compound  space group  case  theory  calculated electronic band gap [eV]
Mg$_{3}$ZnO$_{4}$  Imm2, no. 44  pressure: 12 GPa  r2SCAN meta-GGA  3.38